{"formula": "aqueous [Rh(NH3)(H2O)5]³⁺", "case": "octahedral, singlet", "xc": "ωB97M-V/SMD//B3LYP-D4 with no outer waters", "WBI(Rh–NH3)": 0.54, "WBI_min(Rh–OH2)": 0.28, "maximum Rh–OH₂ Wiberg bond index": 0.37}